formula & system & theory & remark & Hf 4f7/2 core ionization energy (relative to the vacuum level of the surface with no adsorbate, calibrated using one experimental peak) [eV] \\
\hline
pristine monoclinic HfO₂(1̄11) & surface Hf atom (bonded to 6 O, and to N of the adsorbate; 1.3 Å below the adsorbate-free surface's top heavy atom; one of 2 alike) beside reacted benzotriazole (split into C6H4N3 (on Hf) and H (on O)), coverage 0.76 per nm² & PBEsol ΔSCF on r²SCAN+rVV10 geometries & its lab check passed, but had no case like this; its calibration, in a metal, may not carry over; other products may be lower; less sure for a transition metal in a compound & 21.16 \\